Calculated properties

Within r2SCAN-D4/SMD//B3LYP-D4 with 12 explicit outer waters, the ionization of [Fe(C6H6O7)(H2O)3] in water to its conjugate base [Fe(C6H5O7)(H2O)3]⁻ and H⁺ (ligand, in any protonation state: citrate) (remark: the same calculation in ωB97M-V/SMD missed its lab check; the method's mean absolute error on like measurements is 2.6 log units) is found to have a −log₁₀ K_a (T = 25 °C) of 1.0.